When Ti3Ir2CoInGaAl (Pm, monoclinic) is calculated with MS-PBEl (remark: doubtful: it includes the strain energy of another functional's geometry), the E_f is -0.7 eV/atom. We ran r²SCAN on PdNi6 (R-3m, rhombohedral) and found that its E_f is 0.1 eV/atom.